DFT results

Q: What does TM give for dehydroxylated pyrophyllite (Al2Si4O11) (space group P-1)?
A: The calculated band gap is 4.24 eV.